We ran transition-state theory on PBEsol on a single antimony adatom at the B-type step edge, with its triangular microfacet, on palladium (111) (remark: the same calculation in r2SCAN+rVV10 missed its lab check on barriers; the program warned about an electronic state; only a scale, as the barrier is under 3 kT) and found that its rate per path of hopping on the terrace (250 °C) is 1.2e+11 s⁻¹ and its rate per path of hopping on the terrace (400 °C) is 2.3e+11 s⁻¹.